{"formula": "Heusler TiPd2Sn", "sg": "Fm-3m", "case": "(110) surface, 6.8 Å film", "xc": "hybrid DFT (HSE06)", "work function φ [eV]": 4.41}
{"formula": "Ta4Pt", "sg": "I4/m", "case": "(100) surface, 10.6 Å film", "xc": "DFT (PBEsol)", "work function φ [eV]": 3.90}
{"formula": "intermetallic Ag4Al5(100) slab", "sg": "I4/mmm", "case": "17.1 Å film", "xc": "hybrid DFT (HSE06)", "work function φ [eV]": 4.21}
{"formula": "MnNi2Zn", "sg": "Fm-3m", "case": "(110) surface, 4.0 Å film", "xc": "DFT (r2SCAN)", "work function φ [eV]": 4.23}
{"formula": "intermetallic WPt8(001) slab", "sg": "I4/mmm", "case": "5.8 Å film", "xc": "hybrid DFT (HSE06)", "work function φ [eV]": 5.34}
{"formula": "La4GeSb(100) slab", "sg": "P2_1/m", "case": "12.2 Å film", "xc": "DFT (r2SCAN)", "work function φ [eV]": 2.36}
{"formula": "YbPdPb", "sg": "P-62m", "case": "(10-10) surface, 20.3 Å film", "xc": "DFT (r2SCAN)", "work function φ [eV]": 3.39}
{"formula": "titanium telluride Ti3Te", "case": "film with its surfaces parallel to the (111) planes, about 7 Å thick, with Sn for the outermost Ti", "xc": "WC", "work function φ [eV]": 3.89}
{"formula": "vanadium gallium carbide V6Ga2C", "sg": "I4/mmm", "case": "(101)-oriented surface, 8.8 Å film", "xc": "SG4", "work function φ [eV]": 4.22}
{"formula": "intermetallic Sc4Ag2CuAl(11-20) slab", "sg": "R-3m", "case": "7.1 Å film", "xc": "hybrid DFT (HSE06)", "work function φ [eV]": 3.72}
{"formula": "intermetallic LaPt", "case": "film with its surfaces parallel to the (110) planes, about 13 Å thick", "xc": "hybrid DFT (HSE06)", "work function φ [eV]": 3.14}
{"formula": "vanadium metal", "case": "film with its surfaces parallel to the (111) planes, about 8 Å thick, with Ta for the outermost V", "xc": "DFT (r2SCAN)", "work function φ [eV]": 3.16}
{"formula": "intermetallic Mg4Rh3Cu(100) slab", "sg": "I4/mmm", "case": "6.6 Å film", "xc": "hybrid DFT (HSE06)", "work function φ [eV]": 4.28}
{"formula": "yttrium zinc selenide Y6ZnSe5", "sg": "C2/m", "case": "(010)-oriented surface, 12.1 Å film", "xc": "r²SCAN+SOC", "work function φ [eV]": 2.61}
{"formula": "cesium thallium vanadium fluoride Cs2TlVF6", "case": "film with its surfaces parallel to the (110) planes, about 13 Å thick, with Br for the outermost F", "xc": "DFT (PBEsol)", "work function φ [eV]": 4.38}
{"formula": "intermetallic TaNbW2(110) slab", "sg": "Fm-3m", "case": "4.5 Å film", "xc": "MS1", "work function φ [eV]": 4.55}
{"formula": "ScZrGe", "sg": "P4/nmm", "case": "(001) surface, 7.5 Å film", "xc": "r²SCAN+rVV10", "work function φ [eV]": 3.10}
{"formula": "CoNi3Cu4", "sg": "R3m", "case": "(11-20) surface, 6.2 Å film", "xc": "r²SCAN+rVV10", "work function φ [eV]": 4.51}
{"formula": "barium nickel silicide BaNi2Si", "sg": "P6_3/mmc", "case": "(10-10)-oriented surface, 13.9 Å film", "xc": "DFT (r2SCAN)", "work function φ [eV]": 2.88}
{"formula": "ZrSeTe", "case": "neutral Te-on-Se antisite defect in a sheet, 48-atom cell", "xc": "DFT-LDA", "work function φ [eV]": 5.20}
{"formula": "rutile WO2", "sg": "P42/mnm", "case": "(101) surface, 4.7 Å film", "measured": "WO2 (P21/c): work function 4.95 eV", "xc": "DFT (PBEsol)", "work function φ [eV]": 3.88}
{"formula": "strontium iridium nitride Sr2IrN2", "sg": "I4/mmm", "case": "(001)-oriented surface, 12.4 Å film", "xc": "DFT (PBEsol)", "work function φ [eV]": 1.80}
{"formula": "intermetallic SrZnGa2(001) slab", "sg": "Cmcm", "case": "13.4 Å film", "xc": "DFT (PBEsol)", "work function φ [eV]": 2.29}
{"formula": "palladium nickel germanide Pd2NiGe4", "sg": "R-3m", "case": "(11-20)-oriented surface, 7.7 Å film", "xc": "DFT (PBEsol)", "work function φ [eV]": 4.66}
{"formula": "intermetallic Rh2CuAl8(010) slab", "sg": "C2/m", "case": "6.8 Å film", "xc": "DFT (PBEsol)", "work function φ [eV]": 4.43}
{"formula": "intermetallic V4Pd5", "case": "film with its surfaces parallel to the (001) planes, about 7 Å thick, with Ni for the outermost Pd", "xc": "DFT (r2SCAN)", "remark": "doubtful: the cells may be in different spin or electronic states, so their differences needn't come from the stated change", "work function φ [eV]": 4.31}
{"formula": "intermetallic Ta5Nb2Co6(10-11) slab", "sg": "R-3m", "case": "12.6 Å film", "xc": "HSE03", "work function φ [eV]": 4.17}
{"formula": "strontium platinum germanide Sr3Pt4Ge2", "sg": "C2/m", "case": "(001)-oriented surface, 8.5 Å film", "xc": "DFT (r2SCAN)", "work function φ [eV]": 3.62}
{"formula": "intermetallic LaAu2", "case": "film with its surfaces parallel to the (110) planes, about 8 Å thick, with Pt for the outermost Au", "xc": "hybrid DFT (HSE06)", "work function φ [eV]": 3.46}
{"formula": "intermetallic Ru4RhNi(11-20) slab", "sg": "P3m1", "case": "4.0 Å film", "xc": "DFT (r2SCAN)", "work function φ [eV]": 4.45}
{"formula": "UPdSn", "sg": "P63/mmc", "case": "(10-10) surface, 4.3 Å film", "xc": "PBEsol+D3(BJ)", "work function φ [eV]": 4.60}
{"formula": "intermetallic MgIn2(10-10) slab", "sg": "P-62m", "case": "14.5 Å film", "xc": "SG4", "work function φ [eV]": 3.67}